ωB97M-V//r2SCAN+rVV10 gives the reaction O-[C4H12NSi]* + Hf(MeCp)2Me2 → O-Hf(MeCp)2Me* + [C4H12NSi]Me (Hf(MeCp)2Me2 = dimethylbis(methylcyclopentadienyl)hafnium) at a full inhibitor layer of bis(dimethylamino)dimethylsilane (bound by SiMe2(NMe2)2 + H* → SiC4H12N* + C2H7N; 2.1 per nm²) on non-crystalline SiO$_{2}$ with 4.1 surface OH groups per square nanometer (in-plane cell area 1.45 nm²) (remark: not checked against measurements; a higher saddle may lie on the way; from a constrained structure, not a true saddle; one patch of a glass that a learned potential made; the slab has a lower form) a transition-state energy (relative to the separated reactants) of 1.75 eV and an activation barrier (from the adsorbed state) of 2.76 eV.